tetragonal (P42/nmc) Hf0.5Zr0.5O2 co-doped with 6.25 at.% Sr and 12.5 at.% Nb (cation basis), stress-free, one quasi-random Hf13Zr13Nb4Sr2O64 cell
functional: r2SCAN+rVV10
remark: the tetragonal cell is distorted, and is tetragonal only on average
density: 7.657 g/cm³
effective polar phonon frequency: 234 cm-1